Simulation summary

monoclinic SiSb (C2/m, monoclinic) by HSE06 => theoretical min. direct gap 1.27 eV
rock salt scandium phosphide by r2SCAN => shear modulus 70 GPa, Young's modulus (Y) 171 GPa
tetragonal Li₂ZnGeTe₄ (I4̄, tetragonal) by HSE06+D3 => heat of formation -0.58 eV/atom
hexagonal cadmium sulphide (P6₃mc, hexagonal) by r2SCAN, quasi-harmonic to first order => mean linear thermal expansion coefficient at 300 K from r2SCAN 3.9 ppm/K, r²SCAN mean coefficient of linear thermal expansion (CLTE) between 300 and 1000 K 4.6 ppm/K, r2SCAN Grüneisen parameter γ at 300 K 0.47, (∂P/∂T)_V at 300 K (r2SCAN) 0.70 MPa/K [lab value: CdS (hexagonal, P63mc): linear thermal expansion coefficient 4 10⁻⁶/K (300 K); CdS (wurtzite, P63mc): Grüneisen parameter -0.8 (low-temperature limit, from thermal expansion)]
monoclinic Mg₂HgZn₂Se₅ (C2, monoclinic) by HSE06 => cell volume per atom 25.6 Å3/atom
orthorhombic Mg₂GaAsN₄ (Pmn2₁, orthorhombic), temperature: 300, grain: 20, mass of: As, mass: 31.0 by Boltzmann equation in r2SCAN, with As's mass set to 31 => direction-averaged κL (20 nm grains, 300 K, r²SCAN phonon BTE, one element's mass changed) 8.41 W/(m·K)
SiP4O12 (Pbcn) by r2SCAN => shear modulus 22 GPa, Young's modulus (Y) 52 GPa
Sr2AlO4 (I4/mmm) by r2SCAN => heat of formation -2.91 eV/atom
perovskite BaZrS3 (Pnma) by r2SCAN+rVV10 => magnetic moment per atom 0.00 Bohr magnetons per atom
tetragonal Zn₃CoFe₈O₁₆ (P4̄m2, tetragonal) by r2SCAN => fraction of the positive contribution to thermal expansion canceled by modes with negative Grüneisen parameters at 300 K (r2SCAN) 1 %, r2SCAN full-QHA average linear CTE at 300 K 7.3 ppm/K, relaxation strength for thermoelastic damping (TED) at 300 K from r2SCAN 7.91 parts per thousand
monoclinic palladium selenate (201̄) (C2/c, monoclinic) by r2SCAN+rVV10 => surface energy 0.91 J/m^2
CdAlBiTe (R3m), (11-20) surface by r2SCAN+rVV10 => surface energy 0.45 J/m^2